Calculated properties

compound	space group	system	theory	remark	result
polar orthorhombic (Pca21) ZrO2 with Sr on 3.12% of the cation sites and W on 3.12% of the cation sites	-	stress-free, one quasi-random Zr30SrWO64 cell, uniform polarization reversal with the polar and spacer layers swapping roles	HSE06 on r2SCAN+rVV10 geometries	-	calculated energy gap (at the transition state) 4.21 eV
OH⁻/N(CH3)4⁺ etching of the Ge-H bond of the Ge(GeH3)3-H cluster (model for Ge) in water	-	1 M pre-complexed etchant, +3 explicit H2O, direct reaction, no adduct formed	LC-ωPBE-D3(BJ)/SMD//B3LYP-D4	this method missed its lab check; no saddle was found, so a constrained structure stands in for it; in ωB97M-V/SMD it lies below a neighboring minimum, so is no barrier from that side	G_rel of the first TS (Ge-O forming, Ge-H breaking) at 25 °C, referenced to the free reactants 113.1 kJ mol⁻¹
Si	No. 227	Ru_Si at the 90° Shockley partial, Burgers vector 1/6⟨112⟩, line along ⟨110⟩, glide plane (111), core structure: glide set, with the double-period reconstruction, one defect per 15.4 Å of line	r2SCAN meta-GGA	not checked against measurements	ε(0/-1) − E_VBM,bulk at the core 0.35 eV
RhF6 on NH/Rh(111) at a precoverage of 6.0 NH/nm²	-	1.01 nm² surface supercell	r2SCAN+rVV10//rev-vdW-DF2	the same calculation in rev-vdW-DF2 missed its lab check on clean surfaces; the energy of spin polarization is rev-vdW-DF2's; the layer rearranges into a higher form than its reference, and a lower one may exist; the slab's lower magnetic state isn't used	E_ads (negative if bound) -5.46 eV; ΔΔE_ads vs. clean surface (positive = weaker binding) -0.74 eV
aqueous cleavage of the Ge-Ge bond of Ge(OGeH3)(GeH3)2-GeH3 (a cluster model of germanium under its native oxide) by F⁻	-	reactants plus 3 explicit H2O, etchant conc. 1 M, direct non-adduct route	ωB97M-V/C-PCM//B3LYP-D4	this method missed its lab check; no saddle was found, so a constrained structure stands in for it	Gibbs free energy change from the isolated reactants to the first transition state, where the germanium–fluorine bond forms and the germanium–germanium bond breaks, at 25 °C 119.3 kJ mol⁻¹
reaction cyclo[CCH2CH2CHCHCH2CH2CH]* → cyclo[CCH2CHCHCHCH2CH2CH]* + H* on Al/Cu-terminated θ-CuAl2(101)	-	-	harmonic transition-state theory on r2SCAN+rVV10//rev-vdW-DF2	the same calculation in rev-vdW-DF2 missed its lab check on barriers	base-10 logarithm of the forward reaction rate constant in s⁻¹ at 200 °C 4.5; base-10 logarithm of the forward reaction rate constant in s⁻¹ at 300 °C 5.8; base-10 logarithm of the forward reaction rate constant in s⁻¹ at 400 °C 6.7; log10(k_rev/s⁻¹) at 300 °C, per site at unit coverages 4.1
gas-phase oxidative addition of SiH2Cl2 to the N,N'-dimethylacetamidinate complex Ir(Me-amd)(CO), forming Ir(Me-amd)(SiH2Cl)Cl(CO)	-	Me-amd: N,N'-dimethylacetamidinate	collision theory for hard spheres 5 Å across	not checked against measurements; no saddle was found, and the real rate may be far lower; may be far slower at low pressure	log10 k∞ at 100 °C (upper limit, k∞ in cm³ molecule⁻¹ s⁻¹) -9.6; log10 k∞ at 200 °C (upper limit, k∞ in cm³ molecule⁻¹ s⁻¹) -9.5; log10 k∞ at 300 °C (upper limit, k∞ in cm³ molecule⁻¹ s⁻¹) -9.5; log10 k∞ at 400 °C (upper limit, k∞ in cm³ molecule⁻¹ s⁻¹) -9.5
monoclinic HfO2	No. 14	niobium substituting for hafnium complexed with calcium substituting for hafnium, charge state -1	r2SCAN meta-GGA	such values missed their lab check, which had only other elements	Hf 4f EB(defective) − EB(pristine) in the initial-state picture for an atom 3.6 Å from the defect centre -0.42 eV; initial-state ΔEB(Hf 4f), defective minus perfect crystal, for a single atom 4.4 Å from the defect centre (lower signed value of 2 site types there) -0.37 eV; initial-state Hf 4f core-level shift (CLS, binding-energy scale) from pristine bulk for one atom in the shell 4.4 Å from the defect center, higher in value of the shell's 2 site classes -0.24 eV; Hf 4f EB(defective) − EB(pristine) in the initial-state picture for an atom 4.5 Å from the defect centre -0.06 eV
decomposition of Zn(Me-amd)(C2H5)* to Zn(C2H5)* + Me-amd* on the (111) face of Ni	-	Me-amd: N,N'-dimethylacetamidinate	harmonic transition-state theory on RPBE//rev-vdW-DF2	no saddle was found on the path	log10(k_rev/s⁻¹) at 300 °C, per site at unit coverages 4.2; log10 of the reaction probability per gas-surface collision at 300 °C -7.0
bixbyite In2O3	No. 206	zinc substituting for indium, 6-coordinate In site, mean In–O bond length 2.19 Å, spin-only moments 2 μB (charge +1) and 1 μB (charge 0)	HSE06 hybrid DFT	the same atoms are lower as another defect; the host also self-traps holes; such barriers missed their lab check, and real ones can be far lower	classical barrier for hole capture at charge state 0 (configuration-coordinate diagram) 0.01 eV; activation barrier for capture of a hole at charge 0, Marcus model 0.04 eV
Cu	Fm-3m	randomly placed S atoms on Cu sites, 2.9 per 100 lattice sites, atoms at rest, averaged over directions	r2SCAN + Kubo-Greenwood on PBEsol geometries	-	ρ_res 22.2 μΩ-cm; concentration-normalised residual resistivity of the defects 7.7 μΩ cm per % of sites
GaP	No. 216	Cu_Ga substitutional defect at a 30° Shockley partial with P core, Burgers vector 1/6⟨112⟩, line along ⟨110⟩, glide plane (111), core structure: glide set, with its core atoms paired along the line, one defect per 15.4 Å of line	r2SCAN meta-GGA	this method missed its lab check in Si; includes the potential of a charged line, which depends on the cell	binding energy to the dislocation (positive = attractive) at a Fermi level 0.29 eV above the VBM 0.88 eV; binding energy to the dislocation (positive = attractive) at a Fermi level 1 eV above the VBM 0.70 eV
gaseous P(NEtMe)2(OH)⁺	-	doublet, cation of: bis(ethylmethylamino)(hydroxy)phosphine	ωB97X-D3(BJ)	-	stockholder (Hirshfeld) charge on P 0.46 e; least positive Hirshfeld charge on one ethylmethylamido ligand 0.20 e; most positive Hirshfeld charge on one ethylmethylamido ligand 0.31 e; Hirshfeld partial charge of the OH fragment 0.03 e; Hirshfeld spin density on P 0.47; lowest Hirshfeld spin population on one ethylmethylamido ligand 0.10
gaseous CFCl3	-	name: trichlorofluoromethane	G0W0@ωB97X-D3(BJ)//ωB97X-D3(BJ)	-	vertical ionization energy from occupied level 7 (counted from the HOMO, degenerate levels as one) 18.7 eV
amorphous In-Zn oxide (In:Zn = 5:1)	-	In atom (bonded to 5 O and 1 H; to 5 O without the defect; 2.26 Å from the defect) at interstitial H (charge -1; as H on metal; nearest metals Zn at 1.7 Å, In at 1.9 Å, In at 2.3 Å, In at 3.1 Å and In at 3.4 Å)	HSE06 on r2SCAN geometries	such values missed their lab check, which had only other elements; a learned potential made the glass; usually not the lowest form at this charge	¹¹⁵In quadrupole coupling C_Q (eQV_zz/h) 202 MHz
gas-phase protolysis W((CH3)3CN)2(N(CH3)2)2 + HCOOH → W((CH3)3CN)2(N(CH3)2)(HCOO) + HN(CH3)2	-	-	transition-state theory with Eckart tunneling on ωB97M-V//ωB97X-D3(BJ)	this method missed its lab check on rates; a lower saddle may exist; overstated, as the saddle lies below the reactants	log10(k∞/cm³ molecule⁻¹ s⁻¹) at 100 °C -11.6; log10(k∞/cm³ molecule⁻¹ s⁻¹) at 200 °C -12.5; log10(k∞/cm³ molecule⁻¹ s⁻¹) at 300 °C -13.0; log10(k∞/cm³ molecule⁻¹ s⁻¹) at 400 °C -13.4
TiC	Fm-3m	dissolved Sn, rich limits set by the pure elements or spontaneous vacancies, ignoring other compounds	optB86b-vdW on r2SCAN geometries	the same calculation in r2SCAN missed its lab check	Ti-rich equilibrium activation enthalpy of diffusion via V_C, with its most stable site as the zero of energy 2.88 eV; equilibrium Ea for C-vacancy-assisted diffusion from the ground-state site, C-rich 5.47 eV
ZnO	No. 186	zinc vacancy at the mixed (a+c) threading dislocation, Burgers vector b = 1/3⟨11-23⟩, ξ ∥ [0001], glide plane (1-100), most stable core structure found, defect spacing of 10.4 Å along the dislocation line	HSE06 on r2SCAN geometries	the same calculation in r2SCAN missed its lab check in Si; may not be converged with the cell's size	binding energy to the dislocation (positive = attractive) at a Fermi level 0.14 eV above the VBM 3.99 eV; binding energy to the dislocation (positive = attractive) at a Fermi level 2.45 eV above the VBM 2.10 eV
TiAl3	I4/mmm	V on Ti's site, rich limits set by the pure elements or spontaneous vacancies, ignoring other compounds	r2SCAN meta-GGA	not checked against measurements	V impurity formation energy in the Ti-rich limit, referenced to bulk V 0.48 eV; V impurity formation energy in the Al-rich limit, referenced to bulk V -1.26 eV
ordered In0.75Al0.25As	No. 215	bismuth substituting for indium, ordered compound, μi set to the pure elements	HSE06 hybrid DFT	not checked against measurements	defect formation energy at mid-gap 1.75 eV; defect charge state q (EF at midgap) 1 e; E_form at the VBM (q = +2) 0.94 eV; E_form at the VBM (q = +1) 1.24 eV; E_form at the VBM (q = 0) 1.96 eV
amorphous In-Ga-Zn-O (In:Ga:Zn = 5:1:6)	-	In atom (bonded to 5 O; 2.64 Å from the defect) at interstitial H (charge +1; as a hydroxyl; nearest metals In at 2.6 Å, In at 2.6 Å, Zn at 2.7 Å, Zn at 2.7 Å and In at 3.0 Å)	LAK on r2SCAN geometries	such values missed their lab check, which had only other elements; a learned potential made the glass	¹¹⁵In quadrupole coupling C_Q (eQV_zz/h) -100 MHz
cubic Y2O3	Ia-3	F on O's site next to Si on Y's site, in its lowest form at each charge	HSE06 hybrid DFT	not checked against measurements	acceptor ionization energy (0/-) 5.08 eV; pressure coefficient of ε(0/-1) − EV 51 meV/GPa; d[EC − ε(0/-1)]/dP -22 meV/GPa
gaseous 4-MeC6H4NH2	-	name: 4-methylaniline	binary-encounter-Bethe (BEB) theory on G0W0 levels//ωB97X-D3(BJ)	not checked against measurements	Maxwellian electron-impact ionization rate coefficient at Te = 2 eV 8.9e-16 m³/s; Maxwellian electron-impact ionization rate coefficient at Te = 3 eV 5.6e-15 m³/s; Maxwellian electron-impact ionization rate coefficient at Te = 5 eV 3.1e-14 m³/s; Maxwellian electron-impact ionization rate coefficient at Te = 10 eV 1.5e-13 m³/s
3C-SiC	-	boron substituting for silicon complexed with aluminum substituting for silicon, 3C polytype, charge -1, spin 1/2, about Cs symmetry, nucleus: C with 3 Si at 1.85 to 1.87 Å and 1 Al at 1.98 Å, 3.39 Å from the atom with the most spin	PBEsol on HSE06 geometries	-	¹³C Fermi contact term a 2.72 MHz; anisotropic ¹³C HFC A_aniso (A∥ = A_iso + 2A_aniso) 3.22 MHz; net spin within the atom's Voronoi cell 0.029 electrons
hydroxylated α-Al2O3(0001), with 15.3 bridging OH per nm²	-	F atom (bonded to P; accepting 2 H bonds from O; one of 4 alike) of intact adsorbed PF5, coverage 0.73 per nm²	HSE06 ΔSCF on r2SCAN+rVV10 geometries	not checked against measurements; at best metastable, as a reacted form is lower; a bond of the surface opens	F 1s binding energy shift with respect to the mean F bonded to P in the free PF5 molecule (5 atoms) -4.02 eV
dissociation of adsorbed Al(dmap)(CH3)2 into adsorbed Al(CH3)2 and adsorbed dmap on Al-terminated Ni2Al3(10-11)	-	dmap: 1-dimethylamino-2-propoxide	rev-vdW-DF2	this method missed its lab check; the barrier may be too low, as DFT didn't follow the whole path; DFT didn't follow the whole path	reaction barrier measured from the adsorbed reactant 0.47 eV; apparent activation energy relative to the gas-phase reactant -1.11 eV
interstitial O at the (11-21)[1-100] symmetric tilt grain boundary in hcp Ti	-	1 O atom per 0.25 nm² of GB, loaded normal to the GB at 0 K, lateral dimensions fixed, 36-site bicrystal, minimum width 5.1 Å, GB spacing 13 Å, strain relative to the clean bicrystal length, tension positive	RPBE	a lower structure of the boundary may exist; the cell's two boundaries interact; the boundary hardly binds this guest, so it's unlikely to reach this coverage; not fully relaxed; a rearranged structure's, as it has already given way in part	axial stress at an applied strain of 30.75% 9.9 GPa; axial stress at an applied strain of 31.5% 9.8 GPa; axial stress at an applied strain of 33% 10.6 GPa
amorphous oxide of Ga and Zn in the atomic ratio 5:1	-	O atom (bonded to 2 Ga and 1 Zn; 3.69 Å from the defect) at interstitial H (charge +1; as a hydroxyl; nearest metals Ga at 2.3 Å, Ga at 2.4 Å, Ga at 2.6 Å, Zn at 2.6 Å and Ga at 3.1 Å)	r2SCAN meta-GGA	not checked against measurements; a learned potential made the glass; without the cell's charged background, about 0.2 eV higher per unit of positive charge; with the core hole its sign may differ	O 1s binding energy shift in the initial-state approximation, relative to the O mean in the pristine film -0.05 eV; defect-induced initial-state shift in the O 1s binding energy of the same atom 0.04 eV
substitutional Mn (on Ti) at the (131) twin interface in Strukturbericht C54 TiSi2	-	1.37 nm⁻² solute, setting a < b < c	GGA-PBEsol	not checked against measurements	E_seg (best site, relative to the matching site in bulk TiSi2, negative if bound) -0.33 eV
gas-phase dissociative ionization e⁻ + LaH(OiPr)2 → La(OiPr)2 + H⁺ + 2 e⁻	-	-	r2SCAN-D4//ωB97X-D3(BJ)	not checked against measurements	thermodynamic threshold energy at 0 K 16.27 eV
Al	No. 225	hafnium impurity atoms dissolved	optB86b-vdW on r2SCAN geometries	the same calculation in r2SCAN missed its lab check on differences between solutes	Q_vac (equilibrium, from the most stable site) 1.81 eV
amorphous oxide of In and Zn in the atomic ratio 1:2	-	O atom (bonded to 2 In and 2 Zn; 3.08 Å from the defect) at an O vacancy with one H 2.9 Å away (charge -1; as H on metal; the missing O was bonded to 4 Zn; the metals nearest to the vacant site are Zn at 1.5 Å, Zn at 1.6 Å, Zn at 1.8 Å, Zn at 2.3 Å and Zn at 3.2 Å)	r2SCAN meta-GGA	not checked against measurements; a learned potential made the glass; it may ionize in a larger cell; metals trap two of the electrons, and in HSE06 such forms are almost never as stable as charge +1; without the cell's charged background, about 0.2 eV higher per unit of positive charge; with the core hole its sign may differ	O 1s binding energy shift in the initial-state approximation, relative to the O mean in the pristine film -0.42 eV; defect-induced initial-state shift in the O 1s binding energy of the same atom -0.07 eV